Computed values

## CoCu2 in P-62m, on the lattice of CoAl2
r²SCAN results
magnetic moment: 0.66 μB/atom